Simulation summary

According to rev-vdW-DF2, SnGeO2 in Pc has an onset energy of strong light absorption (abs. coeff. 10/μm) of 2.910 eV, a 589 nm reflectivity of 23.68 %, a refractive index at 589 nm of 2.896, an extinction coefficient k at 589 nm of 0.011, a refractive index at 193 nm of 1.547 and an extinction coefficient k at 193 nm of 1.251.